We ran one-shot HSE06 on r2SCAN+rVV10 orbitals and geometries on a vacuum-separated HfO2 (100) slab containing 8 cation planes and constructed from the tetragonal structure (space group P42/nmc) (Miller indices referred to a 3.6 × 3.6 × 5.2 Å cell, under -1.5% biaxial strain, clean surfaces) (remark: not checked against measurements; the film left that phase as it relaxed, and what it became depends on the search; the k-mesh can miss a band edge) and found that its ionisation energy (mean of both faces) is 6.59 eV, its electron affinity (mean of both faces) is 1.28 eV and its calculated band gap (counting any surface states) is 5.31 eV. When Al incorporated on the Si sublattice (Al_{Si}) in alpha-quartz silica (most stable configuration of each charge state) is calculated with HSE (remark: not checked against measurements), the relaxation volume (charge +1, Fermi level at the valence band top) is 10.0 Å³ and the relaxation volume (charge +1, Fermi level at the conduction band bottom) is 26.8 Å³. When wurtzite AlN co-doped with Sr (8.33% of cation sites) and Ti (8.33% of cation sites) (zero stress, single Al40Sr4Ti4N48 SQS, monodomain state) is calculated with GGA-PBEsol (remark: the same calculation in r2SCAN+rVV10 missed its lab check), the piezoelectric constant d33 is 8.5 pm/V, the piezoelectric constant d31 is -3.4 pm/V, the piezoelectric constant d15 is -4.2 pm/V and the piezoelectric constant d33,f of a clamped film (along c) is 5.78 pm/V. When a wurtzite Al0.67Sc0.33N(0001) thin-film capacitor with its top and bottom Pt(111) electrodes shorted together (8 cation planes thick, ordered alloy with zigzag chains of the rarer cation, fcc Pt strained to fit the film, abrupt single-domain model, with 1/3 N removed and 1/3 O added for each outermost cation at its top interface, polarized toward the top interface) is calculated with PBEsol with a finer k-mesh on r2SCAN+rVV10 geometries (remark: not checked against measurements; includes any change in the interface's reconstruction), the energy change from the stoichiometric interface (relative to N2 and O2 at 0 K, uncorrected) is -3.47 eV per N replaced. When the gas-phase dissociation WCp(CO)(NO)⁻ → W(CO)(NO)⁻ + Cp is calculated with ωB97M-V//ωB97X-D3(BJ) (remark: not checked against measurements; spin-contaminated), the dissociation energy at 0 K is 5.00 eV. When the C–H complex (C_{Si}–H_{i}) in β-silicon nitride (charge +1, C1 symmetry, local vibrational mode: the highest of 5, mainly a stretch of N-H) is calculated with PBEsol at r2SCAN's lattice, the harmonic wavenumber is 3346 cm-1. When adsorbed NH3 on Mo(110) with preadsorbed Br at 3.6 atoms/nm² (periodic surface cell of 1.12 square nanometres) is calculated with RPBE//rev-vdW-DF2 (remark: the same calculation in rev-vdW-DF2 missed its lab check on clean surfaces), the adsorption energy (negative if bound) is -0.54 eV and the change in adsorption energy from the clean surface (positive if weaker) is 0.12 eV. We ran transition-state theory on HSE06-D3(BJ)//r2SCAN+rVV10 on the reaction O-H* + Zr(NMe2)4 → O-Zr(NMe2)3* + HNMe2 (Zr(NMe2)4 = tetrakis(dimethylamido)zirconium) at a full inhibitor layer of (dimethylamino)trimethylsilane (bound by SiMe3(NMe2) + H* → SiC3H9* + C2H7N; 3.0 per nm²), less one molecule per cell, on hydroxylated m-ZrO2(-111), bridging OH coverage 4.5 nm⁻² (surface cell area 1.33 nm², p = 10 Pa) (remark: not checked against measurements; a higher saddle may lie on the way; an unconfirmed saddle; with estimated vibrations) and found that its log10 of the net rate per site in s⁻¹, ignoring competing reactions (150 °C) is 3.2, its log10 of the net rate per site in s⁻¹, ignoring competing reactions (250 °C) is 1.4 and its log10 of the net rate per site in s⁻¹, ignoring competing reactions (350 °C) is 0.2. We ran r2SCAN+rVV10//rev-vdW-DF2 on Co(0001) with adsorbed CCO (remark: the same calculation in rev-vdW-DF2 missed its lab check) and found that its formation energy (against CH4(g), H2O(g) and H2(g)) is 3.49 eV. We ran r²SCAN on an O atom (bonded to 2 In and 1 Zn; 2.97 Å from the defect) at interstitial H (charge -1; as H on metal; nearest metals Zn at 1.6 Å, In at 1.9 Å, Zn at 2.6 Å, Ga at 3.0 Å and In at 3.3 Å) in amorphous-phase InGaZnO4 (remark: such values missed their lab check; a learned potential made the glass; usually not the lowest form at this charge) and found that its quadrupole coupling C_Q of ¹⁷O is 4.95 MHz and its field-gradient asymmetry η is 0.71. We ran RPBE on rescaled r2SCAN geometries on a free-standing 1.73 nm diameter [100] nanowire of scandium trialuminide (Al3Sc) (Pm-3m, cubic) (Al42Sc14 per period, 56 atoms in total) and found that its density of states at the Fermi level is 0.278 states/(eV atom). We ran ωB97M-V//ωB97X-D3(BJ) on electron-impact cracking of RuH(CO)4 gas to Ru(CO)4⁺ + H + 2e⁻ (remark: not checked against measurements) and found that its thermochemical threshold energy at 0 K is 9.57 eV. We ran scalar-relativistic PBE0 on an isolated neutral P–Hg atom pair (lowest state found, impact parameter b = 0, vs. Ecm) (remark: not checked against measurements) and found that its distance of closest approach (at 1 eV) is 2.076 Å, its distance of closest approach (at 3 eV) is 1.854 Å, its distance of closest approach (at 10 eV) is 1.600 Å, its distance of closest approach (at 30 eV) is 1.348 Å, its distance of closest approach (at 100 eV) is 1.070 Å and its distance of closest approach (at 300 eV) is 0.836 Å. We ran harmonic transition-state theory on rev-vdW-DF2 on CH3C(CH2)NC(CH3)NC(CH2)CH2_ad → CH2C(CH2)NC(CH3)NC(CH2)CH2_ad + H_ad on δ-Ni2Si (100) (Ni-terminated, axes b < a < c) (remark: this method missed its lab check on barriers) and found that its log10 of the forward rate constant in s⁻¹ (200 °C) is 6.2, its log10 of the forward rate constant in s⁻¹ (300 °C) is 7.3, its log10 of the forward rate constant in s⁻¹ (400 °C) is 8.1 and its log10 of the backward rate constant in s⁻¹ (300 °C, per site at unit coverages) is 8.9. When the etch step HF(g) → F (on 1 Al) + H (on 1 O) (HF splitting its H-F bond, starting over Al and O) on clean amorphous Al2O3 surface (in-plane supercell area: 1.11 nm2) is calculated with r2SCAN+rVV10 (remark: not checked against measurements; no saddle was found; one patch of a glass that a learned potential made; the barrier from the intact adsorbed state is unknown), the activation barrier (from the start of the path) is 0.00 eV. When the aqueous cleavage of the Si-Si bond of SiH2(SiH3)-SiH3 (a cluster model of silicon) by water (helped by F⁻) (3 further explicit waters, etchant at 1 mol/L, direct path with no adduct) is calculated with ωB97M-V/SMD//B3LYP-D4 (remark: this method missed its lab check; rough, as its top isn't a saddle), the gas-phase electronic part of the Gibbs energy barrier at 25 °C is 15.6 kJ/mol, the continuum solvation part of the Gibbs energy barrier at 25 °C is 47.6 kJ/mol, the zero-point part of the Gibbs energy barrier at 25 °C is -2.6 kJ/mol, the thermal enthalpy part of the Gibbs energy barrier at 25 °C is 0.6 kJ/mol and the entropic (-TΔS) part of the Gibbs energy barrier at 25 °C is 48.5 kJ/mol.